* C(CH3)CH2CH2CH2CH ring adsorbed on Al/Sc-terminated Al3Sc(111): rev-vdW-DF2 (remark: this method missed its lab check) adsorption energy ΔE_ads (exothermic negative) -0.66 eV, reaction energy of formation from gaseous CH4 and gaseous H2 4.59 eV
* BaPtAs (P213), r2SCAN structure: r2SCAN + Boltzmann transport with a constant mean free path (remark: this method missed its lab check; without dispersion, so weakly bound layers or chains may lie too far apart; the mean Hall coefficient's sign depends on the scattering that is assumed) weak-field ordinary Hall coefficient at 295 K 31.1 ×10⁻¹⁰ m³/C
* (SH)_Se substitutional defect in an isolated InSe monolayer: r2SCAN+rVV10 + spin-orbit coupling (remark: depends on the cell's size; one charge is never the lowest in HSE06 (negative U); such values missed their lab check) ε(0/1−) − Ev 1.15 eV, Ec − ε(0/1−) 0.90 eV, charge-state transition energy E(0/-1) on the absolute vacuum scale -5.09 eV
* HF-assisted reaction of H2O with Si(SiH3)3-H (Si cluster model) that breaks the Si–H bond in aqueous solution, 3 additional explicit waters, etchant concentration 1 mol/L, direct mechanism with no adduct formation, alternative to the lowest-energy path located: ωB97M-V/C-PCM//B3LYP-D4 (remark: this method missed its lab check) activation free energy at 25 °C (largest rise from the reactants or any earlier minimum) 157.0 kJ mol⁻¹
* calcium–thallium neutral-atom pair in isolation, lowest electronic state found, head-on collision, vs. center-of-mass energy: scalar-relativistic CCSD(T) (remark: not checked against measurements; lacks spin-orbit coupling, which matters here) r_min at 1 eV 2.487 Å, r_min at 3 eV 2.179 Å, r_min at 10 eV 1.820 Å, r_min at 30 eV 1.491 Å, r_min at 100 eV 1.155 Å
* the gas-phase ligand exchange ScCl3 + SiH2Cl2 → ScHCl2 + SiHCl3: ωB97X-D3(BJ) length of the reacting Sc–Cl bond in the first reactant 2.27 Å, Mayer bond order of the reacting Sc-Cl bond in the first reactant 1.09, Hirshfeld charge of Sc in the first reactant 0.70 e, d(Si–H) of the reacting bond in the second reactant 1.47 Å, Mayer bond order (MBO) of the reactive Si–H bond in the second reactant 0.94, net atomic charge of Si in the second reactant from Hirshfeld analysis 0.35 e
* gaseous GaMe2(SiCl3)⁺, doublet, cation of: dimethyl(trichlorosilyl)gallium: ωB97X-D3(BJ) Ga Hirshfeld charge 0.59 e, stockholder (Hirshfeld) charge on each methyl ligand 0.01 e, Hirshfeld charge on the trichlorosilyl ligand 0.39 e, Hirshfeld Nα − Nβ for the Ga atom 0.21, Hirshfeld spin on each CH₃ ligand 0.06, Hirshfeld spin population on the trichlorosilyl ligand 0.67
* EI fragmentation pathway BaF + e⁻ → Ba⁺ + F + 2e⁻ (gas phase): PBE0-D3(BJ)//ωB97X-D3(BJ) (remark: not checked against measurements) 0 K thermochemical threshold energy 11.13 eV
* hydrogenated amorphous silicon nitride (SiN:H) with 20% H (modelled as Si44N62H26), reaction Si-H + H2 → Si-H + H2 of one molecule with one Si-H bond, at one 1.47 Å bond picked for a low product, with the attacked Si bonded to 1 H and 3 N, and the leaving H to 1 Si: transition-state theory on r2SCAN+rVV10 (remark: not checked against measurements; the glass is a bond-switching model; other bonds change too; no tunnelling or back reaction) log₁₀(k0/s⁻¹) at 25 °C, with the zero-point term absorbed into the prefactor k0 9.8, log10 rate coefficient (s⁻¹, molecule already at the bond, 400 °C) -9.4, log10 of the rate in s⁻¹, normalized per bond, at the equilibrium gas loading for 1 bar and 400 °C -11.7, log₁₀(k0/s⁻¹) at 400 °C, with the zero-point term absorbed into the prefactor k0 9.7, log10 rate coefficient (s⁻¹, molecule already at the bond, 900 °C) -1.5, log10 of the rate in s⁻¹, normalized per bond, at the equilibrium gas loading for 1 bar and 900 °C -3.8
* tetragonal (P42/nmc) Hf0.5Zr0.5O2, clamped to the polar phase's (001) plane at +1% biaxial strain, in its own lowest orientation, one quasi-random Hf16Zr16O64 cell: r2SCAN+rVV10 average Bader charge of Hf 2.74 e, average Bader charge of Zr 2.69 e, average Bader charge of O -1.36 e
* monoclinic gallium oxide, vacant Ga site, on Ga bonded to 4 O at 1.84 Å on average, magnetization 2 μB per cell at charge -1 and 1 μB per cell at charge -2, not the lowest-energy form at charge -2: HSE06 hybrid DFT (remark: one charge is never the lowest (negative U)) ε(1−/2−) − Ev 2.20 eV, Ec − ε(1−/2−) 2.00 eV
* H/O/TiN(111) with a full O layer on the next-layer N sites and an H:O ratio of 1:3, H sitting on O, reaction O-[C5H13O2Si]* + Ru(EtCp)2 → O-Ru(EtCp)* + [C5H13O2Si]EtCp (Ru(EtCp)2 = bis(ethylcyclopentadienyl)ruthenium) at a full inhibitor layer of trimethoxy(propyl)silane (bound by Si(nPr)(OMe)3 + H* → SiC5H13O2* + CH4O; 1.8 per nm²), 1.62 nm² supercell, gas pressure 10 Pa: transition-state theory on r2SCAN+rVV10 (remark: not checked against measurements; a surface atom is drawn up, over an unknown barrier; from a constrained structure, not a true saddle; other bonds change too; the final products' energy is unknown; with estimated vibrations) log₁₀ of the net reaction rate per surface site (s⁻¹) at 150 °C, side reactions ignored -65.4, log₁₀ of the net reaction rate per surface site (s⁻¹) at 250 °C, side reactions ignored -53.1, log₁₀ of the net reaction rate per surface site (s⁻¹) at 350 °C, side reactions ignored -44.7
* gas-phase dissociative ionization e⁻ + BMe2(NHMe) → BMe2⁺ + NHMe + 2 e⁻: PBE0-D3(BJ)//ωB97X-D3(BJ) (remark: not checked against measurements) 0 K thermochemical threshold energy 11.48 eV
* gas-phase reaction ZnMe(OEt) → Zn(OEt) + Me: a collision-limit estimate on CCSD(T)//PBE0-D3(BJ) (remark: not checked against measurements) log10 of the upper-bound first-order rate constant (s⁻¹) in the high-pressure limit at 200 °C -18.3, log10 of the upper-bound first-order rate constant (s⁻¹) in the high-pressure limit at 300 °C -12.0, log10 of the upper-bound first-order rate constant (s⁻¹) in the high-pressure limit at 400 °C -7.6
* pristine Mo(110), surface Mo atom (bonded to 10 Mo, and to Mo of the adsorbate; level with the adsorbate-free surface's top heavy atom; one of 2 alike) beside reacted MoCl5 (split into ClMo (on Mo) and 4 × Cl (on Mo)), θ = 0.89 nm⁻²: RPBE ΔSCF on r2SCAN+rVV10 geometries (remark: its lab check passed, but had no case like this; other products may be lower) molybdenum 3d5/2 electron binding energy below the Fermi level after calibration against a single experimental peak 227.51 eV, Mo 3d5/2 core-level shift with respect to the substrate line -0.39 eV
* 4H-silicon carbide, substitutional O impurity at the C site complexed with a substitutional P impurity at the Si site, 4H polytype, charge +2, spin 1/2, on the hexagonal site of C and the quasi-cubic site of Si, about Cs symmetry, nucleus: C with 4 Si at 1.88 to 1.89 Å, 4.58 Å from the atom with the most spin: HSE06 hybrid DFT smallest-magnitude principal value of the ¹³C hyperfine tensor 9.88 MHz, intermediate-magnitude principal value of the ¹³C hyperfine tensor 10.0 MHz, ¹³C hyperfine tensor eigenvalue with the largest absolute value 16.1 MHz, core polarisation term of the ¹³C isotropic HFCC -1.96 MHz